Calculated properties

Calculations on Cd₃HfMg₃O₈ (#12) with PBEsol yield an E_form of -2.10 eV per atom.
Calculations on C₆HfNbSi₄ (#8) with r2SCAN yield an avg. NN distance at the Nb site (4 neighbors) of 2.100 angstrom.
With PBEsol, we obtain for O₆PbSn₂Sr (#146) (-0.8% uniaxial strain along [0001]) a theoretical band gap of 2.37 eV.
Calculations on Al₃As₄Ga₂N (#160) with LDA (remark: doubtful: it includes the strain energy of another functional's geometry) yield an E_form of -0.39 eV per atom.
Calculations on Mg2Hg2ZnS5 (R3m) (-2.25% biaxial strain in the (11-20) plane, other dimensions held) with r2SCAN (remark: without LO-TO splitting) yield a highest phonon wavenumber at q = 0 (without LO–TO splitting) of 416 cm⁻¹.
With PBEsol+U, we obtain for BaCdOS (#186) a total (electronic + ionic) dielectric constant of 11.6.
Calculations on Ti5ZnAl4 (P4/mmm) with PBEsol yield an electron-phonon resistivity at 300 K of 26.8 μΩ-cm.
Calculations on AlMnW (#107) with HISS yield an elastic stiffness coefficient c13 of 151.8 GPa, an elastic stiffness coefficient c33 of 347.3 GPa, an elastic stiffness coefficient c44 of 133.6 GPa, a νH of 0.245, a longitudinal sound velocity vl (polycrystalline) of 6.131 km s⁻¹ and a polycrystalline shear wave velocity of 3.563 km s⁻¹.
With TASK, we obtain for F₆NO₂P (#12) (at 1 GPa) a theoretical lowest direct bandgap of 4.323 eV.
Calculations on As₂Ga₂In₂PSb (#35) with HSE06 yield a directional harmonic mean hole mass ⟨1/mh*⟩⁻¹ of 0.098 m0 and a mixing energy relative to In₂Ga₂P₃Sb and In₂Ga₂As₃Sb in the Cmm2 structure of 2.560 meV per atom.
With SevenNet-0 (machine-learned potential), we obtain for InSSeY (#160) a B0 of 36 GPa.
Calculations on CaO₂ (#15) (+2% uniaxial strain along [010]) with PBEsol (remark: without LO-TO splitting) yield a highest phonon wavenumber at q = 0 (without LO–TO splitting) of 887 cm⁻¹.